First-principles data

DFT (r2SCAN) run on MgReC2 (P63/mmc), wavelength: 633, thickness: 10 finished: redness a* = 1, yellowness b* = -8, chroma C* = 8, share of sunlight that a flat surface absorbs = 59 %, transmittance of daylight through a film 10 nm thick = 53 %, width of the hyperbolic range of photon energy = 0.00 eV
DFT (r2SCAN) run on (1 0 0)-oriented cubic RuSeS surface (No. 198) finished: surface energy = 1.13 J/m2
strained cells' levels (r²SCAN, without spin-orbit coupling) run on tetragonal Ba4PtP2 (No. 122), temperature: 600, bands: hse06, carriers: electrons, doping: 19 finished: electrons' deformation potential = 2.3 eV
hybrid DFT (HSE06) run on forsterite (Mg2SiO4) (Pnma) finished: calculated band gap = 6.78 eV; vs measured: band gap 8.7 eV (forsterite, 300 K, normal-incidence specular reflectance)
DFT (r2SCAN) run on hexagonal Nb4As3N (No. 194) finished: bulk modulus = 184 GPa
DFT (r2SCAN) run on orthorhombic Ba2Ge (No. 62) finished: formation energy = -0.64 eV/atom
hybrid DFT (HSE06) run on monoclinic Ge9O3N10 (No. 11) finished: calculated least direct gap = 3.62 eV
r²SCAN, for the best-conducting or the mean polarisation run on hexagonal ZrAl3C3 (No. 194) finished: photon energy at which transitions between bands give an ε2 of 1 for the best-conducting or the mean polarisation = 1.95 eV, energy of the lowest plasmon for the best-conducting or the mean polarisation = 1.65 eV
DFT (r2SCAN) run on MoReOsB6 (Ama2) finished: density = 10.84 g/cm³, energy above competing phases = 3 meV/atom, cohesive energy = 6.90 eV/atom, states at Fermi level = 0.20 per eV per atom
r²SCAN+rVV10 run on K3TaSeS3 (R3c) finished: density = 3.34 g/cm³, cohesive energy = 4.31 eV/atom
DFT (r2SCAN) run on tetragonal SmPd5Ag4 (No. 123) finished: phonon-limited resistivity at 300 K along the best direction in r2SCAN = 7.19 μΩ cm
r²SCAN, from the optical spectrum run on tetragonal LaCuAsO (No. 129) finished: plasma energy of the free electrons = 3.33 eV